First-principles data

Formula & Symmetry & System & Functional & Remark & Result \\
\hline
ordered Mg$_{0.5}$Cd$_{0.5}$Te & Pmn2$_{1}$ & p-type conduction & r2SCAN with spin–orbit coupling & - & Seebeck coefficient at 900 K (doping 1e+18 per cm³) 658 μV/K; Seebeck coefficient at 900 K (doping 1e+19 per cm³) 460 μV/K; Seebeck coefficient at 900 K (doping 1e+20 per cm³) 268 μV/K; Seebeck coefficient at 900 K (doping 1e+21 per cm³) 101 μV/K \\
Ca4MgSe5 & R-3m & holes & HSE06 with spin–orbit coupling & - & Seebeck coefficient at 900 K (doping 1e+18 per cm³) 625 μV/K; Seebeck coefficient at 900 K (doping 1e+19 per cm³) 428 μV/K; Seebeck coefficient at 900 K (doping 1e+20 per cm³) 237 μV/K; Seebeck coefficient at 900 K (doping 1e+21 per cm³) 98 μV/K \\
SrBi2O6 & P63/mcm & holes & r2SCAN with spin–orbit coupling & - & Seebeck coefficient at 900 K (doping 1e+18 per cm³) 814 μV/K; Seebeck coefficient at 900 K (doping 1e+19 per cm³) 616 μV/K; Seebeck coefficient at 900 K (doping 1e+20 per cm³) 418 μV/K; Seebeck coefficient at 900 K (doping 1e+21 per cm³) 226 μV/K \\
Ba$_{9}$Ge$_{4}$O & I4/m & p-type conduction & r2SCAN with spin–orbit coupling & The undoped crystal's own electrons and holes change the coefficient by 10 μV/K or more up to 10¹⁸ per cm³ at 300 K, up to 10²⁰ at 600 K and up to 10²⁰ at 900 K, and the second set's often at heavier doping and lower temperature too. Those values, of which some even have their sign reversed, hang on the gap, and on giving electrons and holes the same relaxation time. r2SCAN usually makes a gap too narrow. HSE06 gives these bands a gap of 0.39 eV & Seebeck coefficient at 900 K (doping 1e+18 per cm³) -156 μV/K; Seebeck coefficient at 900 K (doping 1e+19 per cm³) -134 μV/K; Seebeck coefficient at 900 K (doping 1e+20 per cm³) 122 μV/K; Seebeck coefficient at 900 K (doping 1e+21 per cm³) 169 μV/K \\
RbNaMgP$_{2}$O$_{7}$ & Cmc2$_{1}$ & free carriers (electrons) & r2SCAN with spin–orbit coupling & - & Seebeck coefficient at 900 K (doping 1e+18 per cm³) -563 μV/K; Seebeck coefficient at 900 K (doping 1e+19 per cm³) -366 μV/K; Seebeck coefficient at 900 K (doping 1e+20 per cm³) -180 μV/K \\
K4I2O9 & P63/mmc & holes & HSE06 with spin–orbit coupling & The holes are so heavy that they may hop rather than move in bands, which the calculation assumes & Seebeck coefficient at 900 K (doping 1e+18 per cm³) 766 μV/K; Seebeck coefficient at 900 K (doping 1e+19 per cm³) 567 μV/K; Seebeck coefficient at 900 K (doping 1e+20 per cm³) 368 μV/K; Seebeck coefficient at 900 K (doping 1e+21 per cm³) 168 μV/K \\
LiBaSb & P6$_{3}$/mmc & p-type conduction & r2SCAN with spin–orbit coupling & The undoped crystal's own electrons and holes change the coefficient by 10 μV/K or more up to 10¹⁸ per cm³ at 900 K, and the second set's often at heavier doping and lower temperature too. Those values hang on the gap, and on giving electrons and holes the same relaxation time. r2SCAN usually makes a gap too narrow. HSE06 gives these bands a gap of 1.04 eV & Seebeck coefficient at 900 K (doping 1e+18 per cm³) 436 μV/K; Seebeck coefficient at 900 K (doping 1e+19 per cm³) 363 μV/K; Seebeck coefficient at 900 K (doping 1e+20 per cm³) 182 μV/K; Seebeck coefficient at 900 K (doping 1e+21 per cm³) 63 μV/K \\
MgPdF$_{6}$ & P-31c & p-type conduction & r2SCAN with spin–orbit coupling & The holes are so heavy that they may hop rather than move in bands, which the calculation assumes & Seebeck coefficient at 900 K (doping 1e+18 per cm³) 853 μV/K; Seebeck coefficient at 900 K (doping 1e+19 per cm³) 655 μV/K; Seebeck coefficient at 900 K (doping 1e+20 per cm³) 456 μV/K; Seebeck coefficient at 900 K (doping 1e+21 per cm³) 256 μV/K \\
Bi$_{6}$MoO$_{12}$ & R-3 & p-type conduction & HSE06 with spin–orbit coupling & - & Seebeck coefficient at 900 K (doping 1e+18 per cm³) 718 μV/K; Seebeck coefficient at 900 K (doping 1e+19 per cm³) 520 μV/K; Seebeck coefficient at 900 K (doping 1e+20 per cm³) 324 μV/K; Seebeck coefficient at 900 K (doping 1e+21 per cm³) 141 μV/K \\
Lu$_{3}$TlC & Pm-3m & free carriers (electrons) & r2SCAN with spin–orbit coupling & The undoped crystal's own electrons and holes change the coefficient by 10 μV/K or more up to 10²⁰ per cm³ at 300 K, up to 10²⁰ at 600 K and up to 10²¹ at 900 K, and the second set's often at heavier doping and lower temperature too. Those values hang on the overlap, and on giving electrons and holes the same relaxation time. r2SCAN can close a real gap. HSE06 gives these bands no gap & Seebeck coefficient at 900 K (doping 1e+18 per cm³) -37 μV/K; Seebeck coefficient at 900 K (doping 1e+19 per cm³) -39 μV/K; Seebeck coefficient at 900 K (doping 1e+20 per cm³) -59 μV/K; Seebeck coefficient at 900 K (doping 1e+21 per cm³) -83 μV/K \\
Ti$_{2}$Ni$_{2}$AlSb & I-42d & free carriers (electrons) & r2SCAN with spin–orbit coupling & The undoped crystal's own electrons and holes change the coefficient by 10 μV/K or more up to 10¹⁸ per cm³ at 600 K and up to 10¹⁹ at 900 K, and the second set's often at heavier doping and lower temperature too. Those values hang on the gap, and on giving electrons and holes the same relaxation time. HSE06 gives these bands a gap of 0.79 eV & Seebeck coefficient at 900 K (doping 1e+18 per cm³) -279 μV/K; Seebeck coefficient at 900 K (doping 1e+19 per cm³) -341 μV/K; Seebeck coefficient at 900 K (doping 1e+20 per cm³) -336 μV/K; Seebeck coefficient at 900 K (doping 1e+21 per cm³) -160 μV/K \\
CuSbAs$_{2}$ & I-42d & free carriers (electrons) & HSE06 with spin–orbit coupling & - & Seebeck coefficient at 900 K (doping 1e+18 per cm³) -13 μV/K; Seebeck coefficient at 900 K (doping 1e+19 per cm³) -28 μV/K; Seebeck coefficient at 900 K (doping 1e+20 per cm³) -128 μV/K; Seebeck coefficient at 900 K (doping 1e+21 per cm³) -101 μV/K \\
hexagonal Ga$_{2}$S$_{3}$ & P6$_{1}$ & free carriers (electrons) & r2SCAN with spin–orbit coupling & - & Seebeck coefficient at 900 K (doping 1e+18 per cm³) -514 μV/K; Seebeck coefficient at 900 K (doping 1e+19 per cm³) -322 μV/K; Seebeck coefficient at 900 K (doping 1e+20 per cm³) -170 μV/K; Seebeck coefficient at 900 K (doping 1e+21 per cm³) -98 μV/K \\
LiTaO3 & P-1 & electrons & r2SCAN with spin–orbit coupling & The electrons are so heavy that they may hop rather than move in bands, which the calculation assumes & Seebeck coefficient at 900 K (doping 1e+18 per cm³) -847 μV/K; Seebeck coefficient at 900 K (doping 1e+19 per cm³) -648 μV/K; Seebeck coefficient at 900 K (doping 1e+20 per cm³) -450 μV/K; Seebeck coefficient at 900 K (doping 1e+21 per cm³) -248 μV/K \\
VFe$_{4}$AlSi$_{2}$ & R-3m & free carriers (electrons) & r2SCAN with spin–orbit coupling & The undoped crystal's own electrons and holes change the coefficient by 10 μV/K or more up to 10¹⁹ per cm³ at 600 K and up to 10²⁰ at 900 K, and the second set's often at heavier doping and lower temperature too. Those values, of which some even have their sign reversed, hang on the gap, and on giving electrons and holes the same relaxation time & Seebeck coefficient at 900 K (doping 1e+18 per cm³) 303 μV/K; Seebeck coefficient at 900 K (doping 1e+19 per cm³) 247 μV/K; Seebeck coefficient at 900 K (doping 1e+20 per cm³) -326 μV/K; Seebeck coefficient at 900 K (doping 1e+21 per cm³) -332 μV/K \\
Y$_{2}$AgCuO$_{4}$ & P-6m2 & p-type conduction & HSE06 with spin–orbit coupling & - & Seebeck coefficient at 900 K (doping 1e+18 per cm³) 801 μV/K; Seebeck coefficient at 900 K (doping 1e+19 per cm³) 603 μV/K; Seebeck coefficient at 900 K (doping 1e+20 per cm³) 404 μV/K; Seebeck coefficient at 900 K (doping 1e+21 per cm³) 207 μV/K \\